According to r2SCAN+D4, t-Te (ε = +1% along [1-100], all other strain components zero) has a strain energy of 0.219 meV per atom and a σ (uniaxial, tension positive) of 0.265 GPa.

At the r2SCAN+D3(BJ) level, wurtzite MgTe [P63mc] (ε_biax = -1.2% in the (0001) plane) shows a strain energy of 2.106 meV per atom and a mean in-plane stress (negative in compression) of -0.837 GPa.

At the GGA-PBEsol level, orthorhombic Co3GeSi2 [Cmmm] (ε_biax = -2% in the (010) plane) (remark: doubtful) shows a strain energy of 6.233 meV per atom.

At the Stillinger-Weber (force field) level, CdZnSSe [P3m1] (-0.5% biaxial strain in the (0001) plane) shows a strain energy of 0.504 meV per atom and a mean in-plane stress (negative in compression) of -0.680 GPa.

According to rev-vdW-DF2, monoclinic WMoO6 [P21/m] (ε_biax = +3% in the (001) plane) (remark: doubtful) has a strain energy of 18.32 meV per atom.

At the MACE-MPA-0 (machine-learned potential) level, C14 NbMn2 (ε = -1.5% along [11-20], all other strain components zero) shows a strain energy of 2.585 meV per atom and a σ (uniaxial, tension positive) of -4.301 GPa.

According to MACE-MPA-0+D3(BJ) (machine-learned potential), trigonal TiSnS2Se2 [P3m1] (-3% biaxial strain in (0001), no Poisson relaxation) has a strain energy of 20.56 meV per atom and a mean in-plane stress (negative in compression) of -5.248 GPa.

According to PET-OMAD-S (machine-learned potential), monoclinic Ti2SiGe [C2/m] (+1.8% shear deformation between [001] and [010]) has a strain energy of 0.971 meV per atom and a shear stress of 1.142 GPa.

According to PET-OMat-S (machine-learned potential), RuCoNi2Si8 [P2/m] (-3% biaxial strain in the (001) plane) has a strain energy of 10.98 meV per atom and a mean in-plane stress (negative in compression) of -4.327 GPa.

According to PET-OMat-S+D3(BJ) (machine-learned potential), tetragonal HfTiO4 [P-421m] (ε_biax = -2.4% in the (110) plane) has a strain energy of 25.37 meV per atom and a mean in-plane stress (negative in compression) of -15.54 GPa.

According to PET-OMAD-S (machine-learned potential), CuGaSTe [I212121] (-1.6% biaxial strain in the (010) plane) has a strain energy of 2.659 meV per atom and a mean in-plane stress (negative in compression) of -1.190 GPa.

According to PET-OMat-S (machine-learned potential), tetragonal Ti2Pt2SiGe [P-4m2] (ε_biax = +1.6% in the (001) plane) has a strain energy of 5.251 meV per atom and a mean in-plane stress (negative in compression) of 3.010 GPa.

At the PET-OMat-S (machine-learned potential) level, orthorhombic TiTaNbCo9 [Amm2] (-4.5% axial strain in the [001] direction) shows a strain energy of 25.50 meV per atom and a σ (uniaxial, tension positive) of -15.83 GPa.

According to PET-OMat-S+D3(BJ) (machine-learned potential), zinc-blende HfC (ε = +3% along [001], all other strain components zero) has a strain energy of 8.497 meV per atom and a σ (uniaxial, tension positive) of 5.824 GPa.

At the Tersoff (force field) level, Ge3Si [P3m1] (+1.2% uniaxial strain along [1-100]) shows a strain energy of 1.415 meV per atom and a σ (uniaxial, tension positive) of 1.721 GPa.

At the DFT-LDA level, monoclinic Nb4AsP3 [C2] (ε_biax = -1% in the (001) plane) shows a strain energy of 4.991 meV per atom and a mean in-plane stress (negative in compression) of -4.907 GPa.

At the PET-OMAD-S (machine-learned potential) level, monoclinic Ga4Al4NP7 [Cm] (+1.2% shear deformation between [001] and [010]) shows a strain energy of 0.380 meV per atom and a shear stress of 0.549 GPa.

According to PET-OMat-S (machine-learned potential), Ta6CN2 [C2/m] (+2.4% biaxial strain in the (001) plane, other dimensions held) has a strain energy of 25.11 meV per atom and a mean in-plane stress (negative in compression) of 11.52 GPa.

According to MACE-MPA-0+D3(BJ) (machine-learned potential), CsPbFBr2 [P4/mmm] (-1.5% uniaxial strain along [110]) has a strain energy of 0.415 meV per atom and a σ (uniaxial, tension positive) of -0.247 GPa.

At the PET-MAD-S 1.6 (machine-learned potential) level, InAlO3 [R32] (-1% biaxial strain in the (10-10) plane) shows a strain energy of 2.180 meV per atom and a mean in-plane stress (negative in compression) of -3.446 GPa.

According to MACE-MPA-0 (machine-learned potential), monoclinic MgSiO3 [C2/m] (ε_biax = -1% in the (001) plane) has a strain energy of 1.505 meV per atom and a mean in-plane stress (negative in compression) of -2.650 GPa.

According to GGA-PBE, tetragonal Co2ZrSi2 [I4/mmm] (ε_biax = +3% in the (001) plane) (remark: doubtful: it includes the strain energy of another functional's geometry) has a strain energy of 7.066 meV per atom.

At the GGA-PBEsol level, tetragonal Hf2SnSiO8 [I-4m2] (ε_biax = +3% in the (001) plane) shows a strain energy of 21.87 meV per atom and a mean in-plane stress (negative in compression) of 9.221 GPa.

At the GGA-PBE level, CdZnO2 [Cm] (-3% biaxial strain in the (001) plane) shows a strain energy of 10.30 meV per atom and a mean in-plane stress (negative in compression) of -3.722 GPa.